Simulation summary

Crystal, Symmetry, Functional, Result
CuO₈P₂Sn, "P2₁/m, no. 11", r2SCAN+U, mean Bader basin volume (Cu) 9.9 Å³; mean Bader basin volume (Sn) 10.1 Å³; mean Bader basin volume (P) 2.8 Å³; mean Bader basin volume (O) 14.7 Å³
In₂PdSr, "Cmcm, no. 63", r2SCAN, mean Bader basin volume (Sr) 19.9 Å³; mean Bader basin volume (Pd) 24.7 Å³; mean Bader basin volume (In) 27.1 Å³
CuSn₃Y, "Pbcm, no. 57", r2SCAN, mean Bader basin volume (Y) 16.6 Å³; mean Bader basin volume (Cu) 15.6 Å³; mean Bader basin volume (Sn) 27.9 Å³
C₁₄H₁₀BrN₃O₃S, "P1̄, no. 2", r2SCAN+rVV10, mean Bader basin volume (C) 10.0 Å³; mean Bader basin volume (H) 5.6 Å³; mean Bader basin volume (O) 17.0 Å³; mean Bader basin volume (N) 11.1 Å³; mean Bader basin volume (S) 28.7 Å³; mean Bader basin volume (Br) 36.6 Å³